Relaxed structures from a DFT study of these cases:
- a 2-atom Pd cluster on bare rutile TiO2(110)
- a single Pd adatom on bare rutile TiO2(110)
- a 3-atom Pd cluster on bare rutile TiO2(110)
- a 4-atom Pd cluster on bare rutile TiO2(110)
- a 5-atom Pd cluster on bare rutile TiO2(110)
- a 6-atom Pd cluster on bare rutile TiO2(110)

They can include metastable forms and reference structures, such as a clean host or a free molecule. Learned potentials proposed many of the starting structures, and made any amorphous part.

A slab (H12O78PdTi36), relaxed in r2SCAN+rVV10 with the first 54 atoms held:
127
Lattice="10.9719 0 0 3.3121 10.4601 0 0 0 28.6" pbc="T T F"
H 0.693 0.504 2
H 3.074 2.247 2
H 5.455 3.991 2
H 7.836 5.734 2
H 10.216 7.477 2
H 12.597 9.221 2
H 6.2 1.511 2.433
O 2.484 1.582 2.391
O 4.865 3.325 2.391
H 8.581 3.255 2.433
H 10.962 4.998 2.433
O 7.245 5.068 2.391
H 2.371 6.741 2.433
O 9.626 6.812 2.391
H 4.751 8.485 2.433
O 12.007 8.555 2.391
H 7.132 10.228 2.433
O 3.415 10.298 2.391
O 6.676 0.872 3.001
O 9.057 2.615 3.001
O 11.438 4.358 3.001
O 2.846 6.102 3.001
O 5.227 7.845 3.001
O 7.608 9.588 3.001
Ti 0 0 4.27
Ti 5.486 0 4.27
O 9.032 0.152 4.27
O 4.321 1.591 4.27
Ti 2.381 1.743 4.27
Ti 7.867 1.743 4.27
O 11.413 1.895 4.27
O 6.701 3.335 4.27
Ti 4.761 3.487 4.27
Ti 10.247 3.487 4.27
O 2.821 3.639 4.27
O 9.082 5.078 4.27
Ti 1.656 5.23 4.27
Ti 7.142 5.23 4.27
O 5.202 5.382 4.27
O 11.463 6.822 4.27
Ti 4.037 6.973 4.27
Ti 9.523 6.973 4.27
O 7.583 7.125 4.27
O 2.871 8.565 4.27
Ti 6.417 8.717 4.27
Ti 11.903 8.717 4.27
O 9.964 8.869 4.27
O 5.252 10.308 4.27
O 6.676 0.872 5.538
O 9.057 2.615 5.538
O 11.438 4.358 5.538
O 2.846 6.102 5.538
O 5.227 7.845 5.538
O 7.608 9.588 5.538
O 2.405 1.721 6.3
O 4.801 3.474 6.303
O 7.166 5.214 6.313
O 9.539 6.943 6.303
O 11.933 8.698 6.3
O 3.34 10.438 6.308
Ti 3.634 2.585 7.436
Ti 10.74 7.788 7.436
O 8.646 0.684 7.532
Ti 1.24 0.83 7.466
O 11.032 2.431 7.532
O 2.433 4.179 7.528
Ti 6.028 4.328 7.517
Ti 8.356 6.032 7.516
O 9.575 9.41 7.528
Ti 13.134 9.541 7.466
O 4.745 1.025 7.571
O 7.123 2.76 7.575
O 9.514 4.51 7.575
O 4.814 5.925 7.551
O 11.885 6.254 7.571
O 7.192 7.667 7.551
O 3.293 7.996 7.572
O 5.677 9.742 7.572
Ti 6.712 0.828 7.662
Ti 9.099 2.568 7.679
Ti 11.48 4.317 7.662
Ti 2.886 6.062 7.68
Ti 5.266 7.803 7.686
Ti 7.645 9.546 7.68
O 2.39 1.739 8.841
O 4.737 3.497 8.823
O 9.532 7.011 8.822
O 11.917 8.715 8.84
O 3.328 10.452 8.847
O 7.169 5.207 8.856
O 6.724 0.816 9.525
O 9.111 2.551 9.513
O 11.489 4.302 9.524
O 2.88 6.061 9.536
O 5.259 7.812 9.541
O 7.646 9.551 9.536
Ti 2.402 1.726 10.63
Ti 4.767 3.47 10.614
Ti 9.546 6.97 10.614
Ti 11.923 8.7 10.63
Ti 3.346 10.426 10.639
O 6.635 3.274 10.813
O 9.174 5.131 10.806
Ti 7.177 5.187 10.779
O 4.304 1.603 10.938
O 11.468 6.85 10.939
O 9.098 0.104 10.998
Ti 7.874 1.679 10.965
O 11.45 1.826 10.998
Ti 10.319 3.468 10.964
O 2.849 3.566 10.984
Ti 1.69 5.219 11.008
O 5.251 5.305 11.009
Ti 4.066 6.951 11.016
O 7.653 7.063 11.011
O 2.87 8.582 10.958
Ti 6.444 8.688 11.016
O 10.036 8.829 10.984
O 5.247 10.323 10.958
Ti 8.811 10.432 11.008
O 6.694 0.87 12.071
O 8.983 2.728 12.062
O 11.445 4.349 12.071
O 2.867 6.085 12.083
O 5.254 7.819 12.087
O 7.629 9.573 12.084
Pd 7.823 4.396 12.932

A slab (H12O78PdTi36), relaxed in r2SCAN+rVV10 with the first 54 atoms held:
127
Lattice="10.9719 0 0 3.3121 10.4601 0 0 0 28.6" pbc="T T F"
H 0.693 0.504 2
H 3.074 2.247 2
H 5.455 3.991 2
H 7.836 5.734 2
H 10.216 7.477 2
H 12.597 9.221 2
H 6.2 1.511 2.433
O 2.484 1.582 2.391
O 4.865 3.325 2.391
H 8.581 3.255 2.433
H 10.962 4.998 2.433
O 7.245 5.068 2.391
H 2.371 6.741 2.433
O 9.626 6.812 2.391
H 4.751 8.485 2.433
O 12.007 8.555 2.391
H 7.132 10.228 2.433
O 3.415 10.298 2.391
O 6.676 0.872 3.001
O 9.057 2.615 3.001
O 11.438 4.358 3.001
O 2.846 6.102 3.001
O 5.227 7.845 3.001
O 7.608 9.588 3.001
Ti 0 0 4.27
Ti 5.486 0 4.27
O 9.032 0.152 4.27
O 4.321 1.591 4.27
Ti 2.381 1.743 4.27
Ti 7.867 1.743 4.27
O 11.413 1.895 4.27
O 6.701 3.335 4.27
Ti 4.761 3.487 4.27
Ti 10.247 3.487 4.27
O 2.821 3.639 4.27
O 9.082 5.078 4.27
Ti 1.656 5.23 4.27
Ti 7.142 5.23 4.27
O 5.202 5.382 4.27
O 11.463 6.822 4.27
Ti 4.037 6.973 4.27
Ti 9.523 6.973 4.27
O 7.583 7.125 4.27
O 2.871 8.565 4.27
Ti 6.417 8.717 4.27
Ti 11.903 8.717 4.27
O 9.964 8.869 4.27
O 5.252 10.308 4.27
O 6.676 0.872 5.538
O 9.057 2.615 5.538
O 11.438 4.358 5.538
O 2.846 6.102 5.538
O 5.227 7.845 5.538
O 7.608 9.588 5.538
O 2.411 1.724 6.3
O 4.79 3.465 6.307
O 7.166 5.208 6.299
O 9.561 6.96 6.302
O 11.928 8.7 6.313
O 3.328 10.43 6.306
Ti 1.22 0.816 7.438
Ti 8.397 6.07 7.438
O 11.025 2.433 7.53
Ti 3.617 2.566 7.465
O 2.437 4.17 7.533
Ti 6.003 4.318 7.465
O 4.822 5.918 7.534
O 7.193 7.666 7.53
Ti 10.787 7.81 7.515
O 9.576 9.412 7.545
Ti 13.117 9.52 7.511
O 8.644 0.693 7.551
O 4.743 1.024 7.575
O 7.126 2.768 7.575
O 9.507 4.512 7.572
O 11.883 6.245 7.576
O 3.301 7.997 7.575
O 5.675 9.741 7.573
Ti 6.717 0.828 7.686
Ti 9.094 2.574 7.682
Ti 11.478 4.311 7.665
Ti 2.89 6.055 7.678
Ti 5.269 7.806 7.668
Ti 7.65 9.546 7.681
O 0.015 0.027 8.829
O 2.395 1.741 8.84
O 4.778 3.48 8.845
O 7.153 5.228 8.839
O 9.498 6.987 8.82
O 11.924 8.696 8.856
O 6.712 0.836 9.54
O 9.096 2.58 9.537
O 11.487 4.294 9.523
O 2.901 6.04 9.514
O 5.27 7.795 9.527
O 7.645 9.546 9.536
Ti 0.038 0.001 10.619
Ti 2.409 1.724 10.629
Ti 4.799 3.454 10.636
Ti 7.166 5.219 10.629
Ti 9.536 6.964 10.616
O 11.4 6.751 10.797
Ti 11.961 8.711 10.766
O 9.067 5.09 10.941
O 2.944 8.616 10.852
O 5.26 10.333 10.935
O 9.105 0.099 11.001
O 4.321 1.608 10.956
Ti 7.887 1.726 11.016
O 11.488 1.852 10.988
O 6.699 3.35 10.955
Ti 10.26 3.464 11.01
O 2.889 3.586 10.993
Ti 1.675 5.16 10.963
O 5.242 5.311 10.998
Ti 4.1 6.954 10.977
O 7.611 7.052 10.984
Ti 6.453 8.7 11.011
O 10.011 8.793 11.014
Ti 8.833 10.429 11.017
O 6.706 0.849 12.086
O 9.08 2.6 12.083
O 11.459 4.358 12.072
O 2.787 6.192 12.064
O 5.239 7.834 12.073
O 7.626 9.574 12.084
Pd 12.202 7.618 12.888

A slab (H12O78PdTi36), relaxed in PBEsol with the first 54 atoms held:
127
Lattice="10.9719 0 0 3.3121 10.4601 0 0 0 28.6" pbc="T T F"
H 0.693 0.504 2
H 3.074 2.247 2
H 5.455 3.991 2
H 7.836 5.734 2
H 10.216 7.477 2
H 12.597 9.221 2
H 6.2 1.511 2.433
O 2.484 1.582 2.391
O 4.865 3.325 2.391
H 8.581 3.255 2.433
H 10.962 4.998 2.433
O 7.245 5.068 2.391
H 2.371 6.741 2.433
O 9.626 6.812 2.391
H 4.751 8.485 2.433
O 12.007 8.555 2.391
H 7.132 10.228 2.433
O 3.415 10.298 2.391
O 6.676 0.872 3.001
O 9.057 2.615 3.001
O 11.438 4.358 3.001
O 2.846 6.102 3.001
O 5.227 7.845 3.001
O 7.608 9.588 3.001
Ti 0 0 4.27
Ti 5.486 0 4.27
O 9.032 0.152 4.27
O 4.321 1.591 4.27
Ti 2.381 1.743 4.27
Ti 7.867 1.743 4.27
O 11.413 1.895 4.27
O 6.701 3.335 4.27
Ti 4.761 3.487 4.27
Ti 10.247 3.487 4.27
O 2.821 3.639 4.27
O 9.082 5.078 4.27
Ti 1.656 5.23 4.27
Ti 7.142 5.23 4.27
O 5.202 5.382 4.27
O 11.463 6.822 4.27
Ti 4.037 6.973 4.27
Ti 9.523 6.973 4.27
O 7.583 7.125 4.27
O 2.871 8.565 4.27
Ti 6.417 8.717 4.27
Ti 11.903 8.717 4.27
O 9.964 8.869 4.27
O 5.252 10.308 4.27
O 6.676 0.872 5.538
O 9.057 2.615 5.538
O 11.438 4.358 5.538
O 2.846 6.102 5.538
O 5.227 7.845 5.538
O 7.608 9.588 5.538
O 2.404 1.723 6.306
O 4.8 3.476 6.31
O 7.167 5.217 6.317
O 9.538 6.946 6.306
O 11.93 8.701 6.305
O 3.338 10.44 6.312
Ti 3.642 2.571 7.442
Ti 10.751 7.774 7.444
O 8.643 0.686 7.54
Ti 1.251 0.814 7.468
O 11.028 2.431 7.537
O 2.438 4.182 7.533
Ti 6.036 4.316 7.508
Ti 8.377 6.021 7.516
O 9.576 9.416 7.535
Ti 13.143 9.528 7.466
O 4.743 1.024 7.569
O 7.125 2.764 7.571
O 9.516 4.511 7.577
O 4.812 5.925 7.559
O 11.883 6.251 7.569
O 7.189 7.669 7.553
O 3.294 7.997 7.568
O 5.678 9.742 7.57
Ti 6.716 0.822 7.672
Ti 9.105 2.555 7.682
Ti 11.49 4.302 7.667
Ti 2.891 6.056 7.682
Ti 5.273 7.793 7.687
Ti 7.654 9.533 7.682
O 2.391 1.738 8.843
O 4.749 3.486 8.834
O 9.528 7.019 8.821
O 11.919 8.712 8.842
O 3.329 10.449 8.849
O 7.17 5.211 8.86
O 6.714 0.837 9.529
O 9.1 2.559 9.517
O 11.498 4.297 9.523
O 2.868 6.07 9.535
O 5.253 7.818 9.54
O 7.644 9.551 9.537
Ti 2.399 1.724 10.632
Ti 4.753 3.465 10.624
Ti 9.528 6.99 10.621
Ti 11.918 8.701 10.631
Ti 3.343 10.424 10.64
O 9.188 5.133 10.775
Ti 7.129 5.176 10.75
O 4.301 1.605 10.948
O 6.636 3.302 10.892
O 9.096 0.101 10.999
Ti 7.876 1.685 10.983
O 11.453 1.825 10.999
Ti 10.318 3.448 10.966
O 2.849 3.567 10.992
Ti 1.677 5.229 11.006
O 5.238 5.313 10.988
O 11.458 6.855 10.955
Ti 4.054 6.965 11.013
O 7.642 7.067 11.014
O 2.865 8.586 10.971
Ti 6.444 8.687 11.017
O 10.036 8.839 10.984
O 5.243 10.327 10.97
Ti 8.808 10.438 11.009
O 6.691 0.862 12.073
O 9.009 2.687 12.069
O 11.439 4.351 12.07
O 2.864 6.084 12.077
O 5.249 7.819 12.083
O 7.626 9.576 12.081
Pd 8.358 4.731 12.8

A slab (H12O78PdTi36), relaxed in rev-vdW-DF2 with the first 54 atoms held:
127
Lattice="10.9719 0 0 3.3121 10.4601 0 0 0 28.6" pbc="T T F"
H 0.693 0.504 2
H 3.074 2.247 2
H 5.455 3.991 2
H 7.836 5.734 2
H 10.216 7.477 2
H 12.597 9.221 2
H 6.2 1.511 2.433
O 2.484 1.582 2.391
O 4.865 3.325 2.391
H 8.581 3.255 2.433
H 10.962 4.998 2.433
O 7.245 5.068 2.391
H 2.371 6.741 2.433
O 9.626 6.812 2.391
H 4.751 8.485 2.433
O 12.007 8.555 2.391
H 7.132 10.228 2.433
O 3.415 10.298 2.391
O 6.676 0.872 3.001
O 9.057 2.615 3.001
O 11.438 4.358 3.001
O 2.846 6.102 3.001
O 5.227 7.845 3.001
O 7.608 9.588 3.001
Ti 0 0 4.27
Ti 5.486 0 4.27
O 9.032 0.152 4.27
O 4.321 1.591 4.27
Ti 2.381 1.743 4.27
Ti 7.867 1.743 4.27
O 11.413 1.895 4.27
O 6.701 3.335 4.27
Ti 4.761 3.487 4.27
Ti 10.247 3.487 4.27
O 2.821 3.639 4.27
O 9.082 5.078 4.27
Ti 1.656 5.23 4.27
Ti 7.142 5.23 4.27
O 5.202 5.382 4.27
O 11.463 6.822 4.27
Ti 4.037 6.973 4.27
Ti 9.523 6.973 4.27
O 7.583 7.125 4.27
O 2.871 8.565 4.27
Ti 6.417 8.717 4.27
Ti 11.903 8.717 4.27
O 9.964 8.869 4.27
O 5.252 10.308 4.27
O 6.676 0.872 5.538
O 9.057 2.615 5.538
O 11.438 4.358 5.538
O 2.846 6.102 5.538
O 5.227 7.845 5.538
O 7.608 9.588 5.538
O 2.407 1.716 6.318
O 4.805 3.472 6.321
O 7.167 5.213 6.332
O 9.54 6.939 6.322
O 11.937 8.695 6.318
O 3.343 10.434 6.327
Ti 1.228 0.848 7.491
Ti 3.623 2.604 7.457
O 2.434 4.178 7.546
Ti 6.017 4.348 7.543
Ti 8.342 6.05 7.542
Ti 10.726 7.806 7.458
O 9.577 9.409 7.546
Ti 13.122 9.559 7.491
O 8.648 0.683 7.551
O 4.746 1.023 7.605
O 11.033 2.429 7.551
O 7.123 2.759 7.606
O 9.515 4.51 7.606
O 4.815 5.923 7.572
O 11.886 6.252 7.604
O 7.194 7.665 7.572
O 3.296 7.994 7.606
O 5.679 9.739 7.606
Ti 6.703 0.84 7.696
Ti 9.09 2.58 7.713
Ti 11.471 4.33 7.695
Ti 2.878 6.074 7.717
Ti 5.257 7.815 7.724
Ti 7.636 9.557 7.717
O 2.388 1.742 8.88
O 4.731 3.502 8.86
O 7.167 5.212 8.896
O 9.529 7.019 8.86
O 11.916 8.719 8.879
O 3.327 10.453 8.886
O 6.733 0.805 9.568
O 9.119 2.541 9.554
O 11.497 4.289 9.567
O 2.889 6.049 9.581
O 5.266 7.802 9.587
O 7.655 9.538 9.582
Ti 2.408 1.719 10.676
Ti 4.77 3.469 10.659
Ti 9.547 6.968 10.658
Ti 11.929 8.692 10.676
Ti 3.354 10.415 10.685
O 6.643 3.26 10.842
O 9.185 5.119 10.835
Ti 7.196 5.162 10.829
O 4.312 1.595 10.987
Ti 7.882 1.666 11.019
Ti 10.33 3.459 11.018
O 2.851 3.559 11.048
O 11.473 6.839 10.987
O 2.878 8.57 11.009
O 10.043 8.825 11.048
O 5.257 10.312 11.009
O 9.105 0.098 11.064
O 11.454 1.817 11.064
Ti 1.696 5.213 11.066
O 5.263 5.297 11.077
Ti 4.076 6.94 11.077
O 7.657 7.05 11.08
Ti 6.452 8.677 11.077
Ti 8.816 10.426 11.067
O 6.697 0.869 12.138
O 8.98 2.733 12.128
O 11.446 4.346 12.138
O 2.871 6.079 12.153
O 5.259 7.814 12.159
O 7.634 9.567 12.153
Pd 7.837 4.367 13.023

A slab (H12O78Pd2Ti36), relaxed in r2SCAN+rVV10 with the first 54 atoms held:
128
Lattice="10.9719 0 0 3.3121 10.4601 0 0 0 28.6" pbc="T T F"
H 0.693 0.504 2
H 3.074 2.247 2
H 5.455 3.991 2
H 7.836 5.734 2
H 10.216 7.477 2
H 12.597 9.221 2
H 6.2 1.511 2.433
O 2.484 1.582 2.391
O 4.865 3.325 2.391
H 8.581 3.255 2.433
H 10.962 4.998 2.433
O 7.245 5.068 2.391
H 2.371 6.741 2.433
O 9.626 6.812 2.391
H 4.751 8.485 2.433
O 12.007 8.555 2.391
H 7.132 10.228 2.433
O 3.415 10.298 2.391
O 6.676 0.872 3.001
O 9.057 2.615 3.001
O 11.438 4.358 3.001
O 2.846 6.102 3.001
O 5.227 7.845 3.001
O 7.608 9.588 3.001
Ti 0 0 4.27
Ti 5.486 0 4.27
O 9.032 0.152 4.27
O 4.321 1.591 4.27
Ti 2.381 1.743 4.27
Ti 7.867 1.743 4.27
O 11.413 1.895 4.27
O 6.701 3.335 4.27
Ti 4.761 3.487 4.27
Ti 10.247 3.487 4.27
O 2.821 3.639 4.27
O 9.082 5.078 4.27
Ti 1.656 5.23 4.27
Ti 7.142 5.23 4.27
O 5.202 5.382 4.27
O 11.463 6.822 4.27
Ti 4.037 6.973 4.27
Ti 9.523 6.973 4.27
O 7.583 7.125 4.27
O 2.871 8.565 4.27
Ti 6.417 8.717 4.27
Ti 11.903 8.717 4.27
O 9.964 8.869 4.27
O 5.252 10.308 4.27
O 6.676 0.872 5.538
O 9.057 2.615 5.538
O 11.438 4.358 5.538
O 2.846 6.102 5.538
O 5.227 7.845 5.538
O 7.608 9.588 5.538
O 2.398 1.706 6.301
O 4.793 3.466 6.299
O 7.173 5.206 6.305
O 9.554 6.952 6.297
O 11.952 8.698 6.302
O 3.335 10.431 6.313
Ti 3.6 2.542 7.428
Ti 10.796 7.822 7.442
O 8.643 0.7 7.535
Ti 1.204 0.781 7.515
O 11.024 2.438 7.541
O 2.43 4.171 7.516
Ti 6.007 4.295 7.463
O 4.822 5.913 7.524
Ti 8.402 6.053 7.454
O 7.206 7.661 7.525
O 9.571 9.411 7.518
O 4.745 1.022 7.568
O 7.126 2.766 7.565
O 9.51 4.508 7.569
O 11.893 6.253 7.582
O 3.296 7.981 7.593
Ti 13.18 9.538 7.554
O 5.684 9.734 7.579
Ti 6.724 0.821 7.667
Ti 9.11 2.558 7.659
Ti 11.482 4.316 7.674
Ti 2.895 6.041 7.662
Ti 5.285 7.783 7.676
Ti 7.651 9.542 7.66
O 2.402 1.775 8.826
O 4.779 3.487 8.84
O 7.16 5.224 8.845
O 9.53 6.962 8.835
O 11.853 8.751 8.819
O 3.335 10.45 8.85
O 6.715 0.84 9.529
O 9.088 2.572 9.532
O 11.482 4.309 9.537
O 2.914 5.987 9.52
O 5.32 7.758 9.519
O 7.665 9.527 9.528
Ti 2.434 1.743 10.611
Ti 4.791 3.469 10.625
Ti 7.185 5.206 10.632
Ti 9.546 6.953 10.619
O 2.836 8.451 10.633
Ti 11.956 8.63 10.643
Ti 3.45 10.409 10.813
O 5.372 10.351 10.822
O 4.356 1.617 10.939
O 11.453 6.803 10.928
O 9.113 0.085 10.98
Ti 7.893 1.776 10.962
O 11.516 1.828 11
O 6.709 3.347 10.965
Ti 10.298 3.457 11.007
O 2.908 3.586 11.003
O 9.082 5.077 10.953
Ti 1.695 5.186 11.005
O 5.281 5.324 11.008
Ti 4.064 6.913 10.953
O 7.631 7.047 11.013
Ti 6.498 8.691 10.978
O 9.991 8.773 10.955
Ti 8.853 10.423 10.993
O 6.749 0.808 12.086
O 9.093 2.58 12.073
O 11.473 4.328 12.081
O 2.868 6.111 12.063
O 5.148 7.97 12.069
O 7.642 9.569 12.072
Pd 3.556 9.325 12.887
Pd 12.066 10.227 12.967

A slab (H12O78Pd2Ti36), relaxed in r2SCAN+rVV10 with the first 54 atoms held:
128
Lattice="10.9719 0 0 3.3121 10.4601 0 0 0 28.6" pbc="T T F"
H 0.693 0.504 2
H 3.074 2.247 2
H 5.455 3.991 2
H 7.836 5.734 2
H 10.216 7.477 2
H 12.597 9.221 2
H 6.2 1.511 2.433
O 2.484 1.582 2.391
O 4.865 3.325 2.391
H 8.581 3.255 2.433
H 10.962 4.998 2.433
O 7.245 5.068 2.391
H 2.371 6.741 2.433
O 9.626 6.812 2.391
H 4.751 8.485 2.433
O 12.007 8.555 2.391
H 7.132 10.228 2.433
O 3.415 10.298 2.391
O 6.676 0.872 3.001
O 9.057 2.615 3.001
O 11.438 4.358 3.001
O 2.846 6.102 3.001
O 5.227 7.845 3.001
O 7.608 9.588 3.001
Ti 0 0 4.27
Ti 5.486 0 4.27
O 9.032 0.152 4.27
O 4.321 1.591 4.27
Ti 2.381 1.743 4.27
Ti 7.867 1.743 4.27
O 11.413 1.895 4.27
O 6.701 3.335 4.27
Ti 4.761 3.487 4.27
Ti 10.247 3.487 4.27
O 2.821 3.639 4.27
O 9.082 5.078 4.27
Ti 1.656 5.23 4.27
Ti 7.142 5.23 4.27
O 5.202 5.382 4.27
O 11.463 6.822 4.27
Ti 4.037 6.973 4.27
Ti 9.523 6.973 4.27
O 7.583 7.125 4.27
O 2.871 8.565 4.27
Ti 6.417 8.717 4.27
Ti 11.903 8.717 4.27
O 9.964 8.869 4.27
O 5.252 10.308 4.27
O 6.676 0.872 5.538
O 9.057 2.615 5.538
O 11.438 4.358 5.538
O 2.846 6.102 5.538
O 5.227 7.845 5.538
O 7.608 9.588 5.538
O 2.398 1.704 6.302
O 4.788 3.462 6.297
O 7.171 5.205 6.304
O 9.548 6.948 6.299
O 11.948 8.702 6.302
O 3.347 10.444 6.314
Ti 3.57 2.558 7.443
Ti 10.777 7.826 7.428
O 8.643 0.694 7.543
O 11.018 2.438 7.54
O 2.434 4.185 7.519
Ti 5.977 4.31 7.453
O 4.816 5.91 7.525
Ti 8.377 6.062 7.462
O 7.201 7.655 7.525
O 9.584 9.409 7.517
Ti 13.179 9.581 7.513
Ti 1.215 0.808 7.557
O 4.744 1.018 7.583
O 7.126 2.763 7.571
O 9.505 4.51 7.568
O 11.887 6.254 7.571
O 3.298 7.989 7.582
O 5.69 9.736 7.597
Ti 6.706 0.838 7.674
Ti 9.094 2.572 7.66
Ti 11.472 4.319 7.668
Ti 2.877 6.067 7.661
Ti 5.268 7.796 7.678
Ti 7.652 9.546 7.662
O 2.376 1.814 8.82
O 4.783 3.486 8.835
O 7.157 5.22 8.846
O 9.53 6.968 8.841
O 11.879 8.717 8.828
O 3.327 10.447 8.851
O 6.722 0.82 9.538
O 9.097 2.58 9.533
O 11.467 4.319 9.529
O 2.897 6.037 9.528
O 5.289 7.74 9.519
O 7.708 9.497 9.521
Ti 2.463 1.676 10.646
Ti 4.787 3.468 10.619
Ti 7.166 5.191 10.632
Ti 9.541 6.951 10.626
Ti 11.902 8.673 10.612
O 5.384 10.318 10.63
O 2.808 8.473 10.822
Ti 3.333 10.323 10.814
O 4.353 1.603 10.929
O 11.442 6.805 10.94
O 9.081 0.043 11
Ti 7.896 1.699 11.007
O 11.463 1.806 10.98
O 6.715 3.344 10.951
Ti 10.225 3.483 10.964
O 2.919 3.594 10.953
O 9.082 5.085 10.964
Ti 1.69 5.178 10.993
O 5.275 5.322 11.012
Ti 4.054 6.899 10.978
O 7.626 7.042 11.008
Ti 6.482 8.688 10.954
O 10.001 8.779 11.004
Ti 8.846 10.42 11.004
O 6.708 0.84 12.081
O 9.094 2.581 12.074
O 11.491 4.277 12.085
O 2.866 6.073 12.072
O 5.146 7.965 12.071
O 7.605 9.581 12.064
Pd 4.347 9.889 12.888
Pd 0.93 2.049 12.965

A slab (H12O78Pd2Ti36), relaxed in PBEsol with the first 54 atoms held:
128
Lattice="10.9719 0 0 3.3121 10.4601 0 0 0 28.6" pbc="T T F"
H 0.693 0.504 2
H 3.074 2.247 2
H 5.455 3.991 2
H 7.836 5.734 2
H 10.216 7.477 2
H 12.597 9.221 2
H 6.2 1.511 2.433
O 2.484 1.582 2.391
O 4.865 3.325 2.391
H 8.581 3.255 2.433
H 10.962 4.998 2.433
O 7.245 5.068 2.391
H 2.371 6.741 2.433
O 9.626 6.812 2.391
H 4.751 8.485 2.433
O 12.007 8.555 2.391
H 7.132 10.228 2.433
O 3.415 10.298 2.391
O 6.676 0.872 3.001
O 9.057 2.615 3.001
O 11.438 4.358 3.001
O 2.846 6.102 3.001
O 5.227 7.845 3.001
O 7.608 9.588 3.001
Ti 0 0 4.27
Ti 5.486 0 4.27
O 9.032 0.152 4.27
O 4.321 1.591 4.27
Ti 2.381 1.743 4.27
Ti 7.867 1.743 4.27
O 11.413 1.895 4.27
O 6.701 3.335 4.27
Ti 4.761 3.487 4.27
Ti 10.247 3.487 4.27
O 2.821 3.639 4.27
O 9.082 5.078 4.27
Ti 1.656 5.23 4.27
Ti 7.142 5.23 4.27
O 5.202 5.382 4.27
O 11.463 6.822 4.27
Ti 4.037 6.973 4.27
Ti 9.523 6.973 4.27
O 7.583 7.125 4.27
O 2.871 8.565 4.27
Ti 6.417 8.717 4.27
Ti 11.903 8.717 4.27
O 9.964 8.869 4.27
O 5.252 10.308 4.27
O 6.676 0.872 5.538
O 9.057 2.615 5.538
O 11.438 4.358 5.538
O 2.846 6.102 5.538
O 5.227 7.845 5.538
O 7.608 9.588 5.538
O 2.399 1.699 6.305
O 4.788 3.46 6.301
O 7.172 5.204 6.309
O 9.549 6.947 6.303
O 11.951 8.7 6.305
O 3.351 10.443 6.318
Ti 3.586 2.533 7.443
Ti 10.794 7.806 7.429
O 8.644 0.693 7.543
O 11.019 2.438 7.542
O 2.433 4.185 7.52
Ti 5.993 4.288 7.453
O 4.815 5.91 7.527
Ti 8.394 6.04 7.465
O 7.201 7.655 7.527
O 9.587 9.409 7.516
Ti 13.197 9.559 7.513
Ti 1.234 0.786 7.56
O 4.747 1.014 7.583
O 7.128 2.76 7.568
O 9.508 4.507 7.566
O 11.89 6.251 7.57
O 3.301 7.985 7.583
O 5.694 9.733 7.601
Ti 6.718 0.821 7.672
Ti 9.106 2.555 7.661
Ti 11.485 4.302 7.672
Ti 2.889 6.05 7.663
Ti 5.28 7.777 7.683
Ti 7.665 9.527 7.666
O 2.377 1.817 8.819
O 4.786 3.485 8.836
O 7.16 5.217 8.848
O 9.532 6.964 8.844
O 11.881 8.714 8.83
O 3.331 10.439 8.854
O 6.725 0.815 9.536
O 9.098 2.58 9.533
O 11.465 4.319 9.531
O 2.9 6.034 9.532
O 5.289 7.736 9.524
O 7.713 9.491 9.523
Ti 2.469 1.678 10.648
Ti 4.793 3.463 10.619
Ti 7.169 5.187 10.634
Ti 9.543 6.947 10.627
Ti 11.899 8.67 10.614
O 5.398 10.319 10.617
O 2.804 8.464 10.836
Ti 3.331 10.304 10.804
O 4.36 1.601 10.932
O 11.442 6.799 10.948
O 9.086 0.038 11.003
Ti 7.895 1.694 11
O 11.454 1.796 10.958
O 6.718 3.341 10.956
Ti 10.221 3.48 10.967
O 2.926 3.592 10.958
O 9.084 5.083 10.978
Ti 1.692 5.175 10.992
O 5.28 5.319 11.022
Ti 4.057 6.888 10.979
O 7.628 7.039 11.014
Ti 6.484 8.681 10.962
O 10.002 8.773 11.011
Ti 8.848 10.415 10.998
O 6.711 0.833 12.075
O 9.084 2.581 12.07
O 11.503 4.259 12.089
O 2.868 6.066 12.071
O 5.144 7.963 12.078
O 7.614 9.576 12.063
Pd 4.449 9.904 12.836
Pd 0.884 2.055 12.91
